InTlSrBaI6 (R3, no. 146); PBEsol; hole conductivity effective mass (directional harmonic mean): 0.981 m_0; Voigt–Reuss–Hill shear modulus: 2.76 GPa; E_VRH: 7.80 GPa; C11: 20.21 GPa; C12: 15.69 GPa; C13: 12.87 GPa
Sn3Zr2S10 (P-3m1, no. 164), In on the Sn site (site 2 of 2), 1/9 substitution; HSE06+D3(BJ); calculated widest band gap in the vicinity of the Fermi level: 1.630 eV; calculated energy gap between occupied and unoccupied states: 0.000 eV; net μ_spin per cell: 1 μB; largest single-site spin moment (m_max): 0.115 μB
MgLa7 (Fm-3m), neutral Mg-on-La antisite (next to 12 La), 32-atom cell, Mg-rich; r2SCAN; E_form: -0.10 eV
Al5TaTi4 (P4/mmm, no. 123); PBEsol; N(E) within ~0.4 eV of E_F: 0.808 states/eV per atom
AgGeSiP3 (Cm), (010) surface, 3.8 Å film; PET-MAD-S 1.6 (machine-learned potential); surface energy σ: 0.60 J/m2
TiHfS2Se2 (Pm, no. 6), freestanding sheet, 2L; r²SCAN+D3(BJ); nearest-neighbor distance averaged over all atoms: 2.496 angstrom; thickness d from the bottommost to the topmost atom: 9.153 angstrom; mean interlayer spacing ⟨d⟩: 6.029 angstrom
Zn2Co4Zr3Hf (C2, no. 5); PBEsol (remark: doubtful: it relaxed to a cell whose proportions differ from the given one's by over 8%); volume: 15.2 Å^3/atom
PdLi2I6, Mg on the Li site in a sheet, 1/8 substitution; r²SCAN+rVV10; calculated widest band gap in the vicinity of the Fermi level: 0.811 eV; calculated energy gap between occupied and unoccupied states: 0.000 eV